Relaxed structures from a DFT study of the aqueous equilibrium [RuO(OH)4] + C4H6O6 ⇌ [RuO2(C4H4O6)(H2O)] + 2 H2O; ligand, in any protonation state: L-tartrate

They can include metastable forms and fragments. Learned potentials proposed many of the starting structures.

A dissolved species (4 C, 8 H, 10 O and 1 Ru atoms, triplet), relaxed in B3LYP-D4 in a continuum of water:
23
pbc="F F F"
Ru 0.063 2.037 0.741
O 1.807 1.548 -0.114
C 1.765 0.601 -1.022
O 2.759 0.201 -1.606
C 0.36 0.044 -1.291
O -0.576 0.647 -0.434
C 0.332 -1.482 -1.137
O 0.659 -1.866 0.191
C -1.062 -2.013 -1.489
O -1.602 -1.785 -2.552
O -1.643 -2.75 -0.554
H 0.116 0.291 -2.341
H 1.036 -1.923 -1.859
O -0.186 3.438 -0.208
O 0.154 0.105 2.028
O 0.831 2.613 2.188
O -1.863 2.265 1.595
H 1.482 -2.378 0.206
H -1.037 -2.808 0.218
H 0.361 -0.687 1.477
H 0.842 0.154 2.71
H -2.578 2.13 0.946
H -2.02 1.618 2.307

A dissolved species (4 C, 6 H, 9 O and 1 Ru atoms, triplet), relaxed in B3LYP-D4 in a continuum of water:
20
pbc="F F F"
Ru 0.084 -1.98 -0.998
O 0.061 -0.579 -2.422
C 0.312 0.647 -2.025
O 0.336 1.601 -2.782
C 0.57 0.771 -0.521
O 0.551 -0.522 0.071
C -0.508 1.653 0.136
O -1.805 1.201 -0.143
C -0.257 1.757 1.642
O -1.011 1.309 2.48
O 0.88 2.387 1.918
H 1.565 1.22 -0.373
H -0.406 2.664 -0.29
O 1.232 -2.961 -1.802
O 0.19 -3.231 0.706
O -1.528 -2.484 -1.273
H -1.947 0.333 0.271
H 1.023 2.42 2.884
H 1.079 -3.249 1.106
H -0.42 -2.956 1.415

A dissolved species (4 C, 8 H, 10 O and 1 Ru atoms, triplet), relaxed in B3LYP-D4 in a continuum of water:
23
pbc="F F F"
Ru 0.036 2.045 0.78
O 1.79 1.67 -0.112
C 1.786 0.748 -1.044
O 2.784 0.444 -1.678
C 0.419 0.088 -1.275
O -0.538 0.635 -0.403
C 0.514 -1.434 -1.102
O 1.015 -1.701 0.19
C -0.859 -2.049 -1.379
O -1.4 -1.955 -2.463
O -1.38 -2.689 -0.341
H 0.129 0.299 -2.32
H 1.192 -1.824 -1.88
O -0.307 3.443 -0.143
O 0.224 0.107 2.05
O 0.798 2.642 2.221
O -1.888 2.161 1.663
H 1.192 -2.648 0.303
H -2.245 -3.071 -0.587
H 0.5 -0.661 1.492
H 0.895 0.198 2.745
H -2.606 2.128 1.005
H -2.052 1.422 2.278

A dissolved species (4 C, 6 H, 9 O and 1 Ru atoms, triplet), relaxed in B3LYP-D4 in a continuum of water:
20
pbc="F F F"
Ru 0.456 -1.507 -1.54
O -1.035 -0.385 -2.254
C -1.218 0.772 -1.66
O -2.083 1.562 -1.993
C -0.249 1.036 -0.505
O 0.686 -0.032 -0.417
C -1.015 1.159 0.824
O -1.802 0.03 1.093
C -0.031 1.53 1.94
O 0.648 2.536 1.897
O -0.004 0.655 2.936
H 0.293 1.973 -0.708
H -1.696 2.02 0.726
O -0.541 -2.847 -1.171
O 2.092 -2.46 -0.592
O 1.236 -1.658 -3.056
H -1.24 -0.759 1.165
H 0.636 0.945 3.616
H 2.922 -1.953 -0.66
H 1.946 -2.616 0.359

A dissolved species (4 C, 6 H, 9 O and 1 Ru atoms, singlet), relaxed in B3LYP-D4 in a continuum of water:
20
pbc="F F F"
Ru 0.266 -1.392 1.116
O 0.361 1.965 2.279
C 0.142 2.124 1.098
O 0.489 3.203 0.406
C -0.607 1.117 0.221
O -1.026 -0.002 0.971
C 0.245 0.578 -0.941
O 0.919 -0.578 -0.488
C -0.608 0.248 -2.175
O -0.466 -0.974 -2.663
O -1.343 1.064 -2.689
H -1.499 1.636 -0.165
H 0.993 1.319 -1.27
O 0.681 -3.006 0.228
O 1.302 -1.144 2.356
O -1.214 -2.368 1.745
H 0.953 3.841 0.982
H 0.159 -1.48 -2.102
H 1.314 -2.834 -0.495
H -1.062 -3.32 1.587

A dissolved species (4 C, 8 H, 10 O and 1 Ru atoms, singlet), relaxed in B3LYP-D4 in a continuum of water:
23
pbc="F F F"
Ru 0.126 -1.186 -2.01
O 2.178 1.375 -0.756
C 1.844 0.915 0.314
O 2.596 0.949 1.41
C 0.506 0.223 0.57
O -0.235 0.061 -0.604
C -0.355 1.041 1.551
O -0.567 2.346 1.051
C -1.691 0.309 1.74
O -2.765 0.984 1.358
O -1.768 -0.811 2.203
H 0.723 -0.745 1.05
H 0.148 1.06 2.529
O -1.751 -1.097 -2.186
O 1.333 -1.98 -0.802
O -0.119 -2.978 -2.567
O 0.893 -0.373 -3.205
H -0.465 2.989 1.769
H -2.071 -0.363 -1.625
H 3.437 1.411 1.227
H 1.48 -2.909 -1.065
H -1.003 -3.077 -2.967
H -2.475 1.858 1.015

A dissolved species (4 C, 8 H, 10 O and 1 Ru atoms, singlet), relaxed in B3LYP-D4 in a continuum of water:
23
pbc="F F F"
Ru -1.16 1.329 0.907
O -0.425 1.489 -0.917
C 0.328 0.476 -1.303
O 0.997 0.505 -2.321
C 0.268 -0.734 -0.379
O -0.41 -0.418 0.812
C 1.664 -1.337 -0.099
O 2.158 -2.036 -1.217
C 2.684 -0.312 0.42
O 3.935 -0.512 0.023
O 2.398 0.6 1.166
H -0.293 -1.518 -0.918
H 1.537 -2.069 0.715
O -2.45 0.623 2.073
O -0.153 2.223 1.828
O -2.519 2.516 0.342
O -2.671 -0.089 -0.694
H 2.102 -1.462 -2.003
H 3.967 -1.271 -0.596
H -2.154 -0.249 2.4
H -3.294 2.435 0.93
H -3.343 0.528 -1.026
H -3.167 -0.716 -0.145

A dissolved species (4 C, 6 H, 9 O and 1 Ru atoms, singlet), relaxed in B3LYP-D4 in a continuum of water:
20
pbc="F F F"
Ru 1.711 -0.231 -0.51
O 0.193 -2.036 2.156
C -0.692 -1.268 1.85
O -1.634 -0.833 2.679
C -0.886 -0.701 0.441
O 0.083 -1.214 -0.447
C -0.774 0.833 0.387
O 0.573 1.168 0.13
C -1.675 1.439 -0.701
O -1.064 2.224 -1.574
O -2.87 1.234 -0.743
H -1.883 -1.026 0.102
H -1.083 1.293 1.341
O 2.024 -1.215 -2.082
O 2.762 -0.701 0.65
O 2.458 1.191 -1.504
H -1.503 -1.212 3.57
H -0.104 2.247 -1.369
H 1.466 -2.017 -2.081
H 2.896 0.823 -2.295

A dissolved species (4 C, 8 H, 10 O and 1 Ru atoms, triplet), relaxed in B3LYP-D4 in a continuum of water:
23
pbc="F F F"
Ru 0.07 2.037 0.745
O 1.813 1.537 -0.106
C 1.768 0.595 -1.016
O 2.761 0.194 -1.603
C 0.362 0.041 -1.285
O -0.573 0.65 -0.433
C 0.332 -1.485 -1.127
O 0.645 -1.871 0.204
C -1.055 -2.024 -1.493
O -1.593 -1.78 -2.554
O -1.63 -2.789 -0.578
H 0.12 0.283 -2.337
H 1.044 -1.928 -1.841
O -0.168 3.44 -0.203
O 0.131 0.106 2.035
O 0.842 2.605 2.192
O -1.856 2.282 1.593
H 1.499 -2.33 0.234
H -1.029 -2.856 0.197
H 0.337 -0.688 1.485
H 0.81 0.148 2.727
H -2.567 2.255 0.926
H -2.062 1.58 2.237

A dissolved species with 12 outer waters (4 C, 30 H, 21 O and 1 Ru atoms, singlet), relaxed in B3LYP-D4 in a continuum of water:
56
pbc="F F F"
Ru 1.278 -1.065 0.492
O -0.842 -1.602 3.265
C -1.132 -0.462 2.928
O -1.508 0.5 3.728
C -1.137 -0.039 1.458
O -0.626 -1.048 0.614
C -0.287 1.195 1.16
O 1.048 0.748 1.036
C -0.772 1.895 -0.127
O 0.103 2.432 -0.927
O -1.973 1.957 -0.374
H -2.191 0.143 1.192
H -0.339 1.942 1.97
O 0.99 -1.909 -1.149
O 1.86 -2.079 1.639
O 2.811 -0.332 -0.375
H -1.563 0.227 4.72
H 1.111 2.358 -0.703
H 0.052 -2.268 -1.24
H 2.991 -0.717 -1.277
O 2.63 2.356 -0.682
H 2.791 1.385 -0.575
H 2.982 2.582 -1.557
O -4.252 0.59 -3.631
H -3.783 1.442 -3.442
H -3.894 0.288 -4.48
O -3.069 -0.614 -1.472
H -2.647 0.183 -1.106
H -3.548 -0.289 -2.275
O 5.613 0.945 -2.418
H 5.611 0.81 -1.439
H 5.426 1.888 -2.541
O 3.488 -0.76 -2.969
H 2.693 -0.259 -3.242
H 4.213 -0.096 -2.886
O 5.429 0.321 0.286
H 4.481 0.071 0.236
H 5.452 1.089 0.878
O -2.945 2.875 -2.832
H -2.535 2.606 -1.979
H -2.2 3.133 -3.395
O 0.779 0.198 -3.149
H 0.592 1 -2.635
H 0.756 -0.518 -2.485
O -1.639 -0.065 6.233
H -2.556 -0.049 6.548
H -1.356 -1.014 6.284
O -1.446 -2.811 -1.704
H -1.428 -3.086 -2.633
H -2.029 -2.011 -1.68
O -0.681 -2.572 5.863
H -1.297 -3.311 5.977
H -0.737 -2.333 4.91
O -3.958 -2.039 0.781
H -3.119 -2.276 1.202
H -3.692 -1.537 -0.021

A dissolved species with 12 outer waters (4 C, 30 H, 21 O and 1 Ru atoms, singlet), relaxed in B3LYP-D4 in a continuum of water:
56
pbc="F F F"
Ru 1.735 0.756 -1.012
O 0.493 -0.597 2.252
C 0.163 0.572 2.081
O 0.188 1.49 3.007
C -0.406 1.043 0.74
O 0.04 0.221 -0.32
C -0.064 2.485 0.352
O 1.143 2.456 -0.376
C -1.208 3.149 -0.43
O -0.934 3.814 -1.52
O -2.354 3.089 -0.004
H -1.494 0.913 0.836
H 0.079 3.106 1.252
O 1.299 -0.38 -2.429
O 2.936 0.119 -0.096
O 2.549 1.823 -2.353
H 0.412 1.094 3.935
H 0.036 3.868 -1.841
H 0.718 -1.127 -2.11
H 2.784 1.284 -3.162
O 2.857 -3.015 -1.186
H 1.885 -2.942 -1.346
H 3.013 -2.475 -0.396
O -3.2 1.181 4.112
H -4.023 1.323 4.603
H -3.468 1.181 3.155
O -3.947 1.235 1.502
H -3.747 0.381 1.049
H -3.412 1.902 1.028
O -1.728 -0.883 5.106
H -2.175 -1.194 5.908
H -2.317 -0.174 4.738
O -1.033 -2.449 0.861
H -1.122 -3.241 1.412
H -0.435 -1.842 1.355
O 0.156 -2.658 -1.61
H -0.318 -2.644 -0.746
H -0.372 -3.223 -2.222
O 1.349 4.218 -2.633
H 1.854 3.366 -2.604
H 1.159 4.379 -3.57
O -3.399 -1.158 0.232
H -2.555 -1.608 0.473
H -3.337 -1.009 -0.723
O 3.514 0.437 -4.465
H 3.784 -0.409 -4.025
H 2.835 0.18 -5.107
O 4.37 -1.788 -3.134
H 3.791 -2.231 -2.463
H 4.707 -2.505 -3.691
O 0.588 0.46 5.312
H -0.256 -0.067 5.369
H 0.534 1.12 6.02
O -1.32 -4.221 -3.34
H -0.861 -5.038 -3.593
H -1.488 -3.767 -4.181

A dissolved species with 12 outer waters (4 C, 30 H, 21 O and 1 Ru atoms, triplet), relaxed in B3LYP-D4 in a continuum of water:
56
pbc="F F F"
Ru 1.197 -0.085 -3.261
O 0.713 1.544 -4.36
C 0.516 2.635 -3.662
O 0.103 3.678 -4.147
C 0.859 2.497 -2.176
O 1.433 1.224 -1.941
C -0.385 2.645 -1.281
O -1.287 1.589 -1.487
C 0.04 2.798 0.187
O 1.031 3.441 0.504
O -0.766 2.195 1.024
H 1.592 3.277 -1.921
H -0.889 3.588 -1.555
O -0.258 -0.894 -3.656
O 1.566 -1.475 -1.78
O 2.51 -0.58 -4.241
H -0.952 0.759 -1.061
H -0.44 2.182 1.983
H 2.468 -1.316 -1.324
H 0.843 -1.253 -1.088
O -0.396 -0.747 -0.283
H -1.049 -1.489 -0.381
H -0.151 -0.728 0.673
O -3.917 1.598 -0.765
H -2.965 1.701 -1.007
H -4.054 2.209 -0.025
O 0.474 -0.766 2.345
H 1.448 -0.629 2.207
H 0.388 -1.638 2.759
O 2.61 2.433 2.614
H 2.193 2.869 1.842
H 1.833 2.238 3.177
O -2.562 -1.047 2.613
H -3.072 -0.938 1.769
H -1.734 -0.561 2.471
O -2 -2.906 -0.639
H -1.337 -3.353 -1.214
H -1.903 -3.305 0.258
O -1.812 -3.642 2.029
H -0.891 -3.765 2.305
H -2.048 -2.73 2.332
O 3.796 -0.951 -0.609
H 4.383 -1.714 -0.489
H 3.58 -0.636 0.306
O 0.032 1.692 3.452
H -0.603 1.781 4.179
H 0.102 0.726 3.251
O 3.087 -0.136 1.899
H 3 0.831 2.125
H 3.699 -0.5 2.558
O 0.046 -3.892 -2.266
H 0.482 -4.683 -1.915
H 0.703 -3.175 -2.161
O -3.956 -0.98 0.26
H -3.362 -1.536 -0.279
H -3.936 -0.081 -0.147

A dissolved species with 12 outer waters (4 C, 30 H, 21 O and 1 Ru atoms, triplet), relaxed in B3LYP-D4 in a continuum of water:
56
pbc="F F F"
Ru -0.183 0.141 -2.544
O -1.275 1.675 -3.284
C -1.356 2.737 -2.522
O -1.986 3.738 -2.827
C -0.568 2.621 -1.216
O 0.028 1.336 -1.131
C -1.448 2.842 0.027
O -2.636 2.101 -0.007
C -0.562 2.564 1.249
O 0.447 3.232 1.456
O -0.947 1.562 1.992
H 0.229 3.382 -1.234
H -1.717 3.909 0.058
O -1.464 -0.987 -2.695
O 0.935 -1.178 -1.439
O 0.916 0.084 -3.858
H -2.479 1.12 -0.014
H -0.228 1.316 2.687
H 1.791 -0.724 -1.099
H 0.408 -1.445 -0.596
O -4.51 2.155 2.012
H -3.796 2.242 1.336
H -4.08 2.356 2.857
O -4.88 -0.546 1.605
H -4.802 0.41 1.852
H -4.782 -1.033 2.437
O 3.099 -0.048 -0.625
H 3.54 -0.03 -1.508
H 2.961 0.904 -0.388
O 0.192 -4.477 0.389
H 0.492 -4.38 -0.543
H 1.011 -4.356 0.924
O -2.659 -0.599 0.058
H -3.493 -0.688 0.59
H -2.861 -0.902 -0.842
O 1.964 -1.096 1.911
H 2.491 -0.751 1.166
H 1.082 -1.29 1.511
O 2.49 -3.861 1.865
H 2.383 -2.888 1.969
H 2.531 -4.208 2.769
O 1.083 -3.893 -2.227
H 1.078 -2.922 -2.095
H 0.416 -4.053 -2.912
O 0.882 0.759 3.61
H 1.39 0.128 3.038
H 1.51 1.46 3.845
O 2.815 2.592 0.011
H 3.556 2.899 0.555
H 2.014 2.836 0.517
O 3.828 0.062 -3.273
H 2.906 0.051 -3.592
H 4.23 -0.734 -3.653
O -0.351 -1.833 0.669
H -0.37 -2.822 0.619
H -1.264 -1.471 0.538
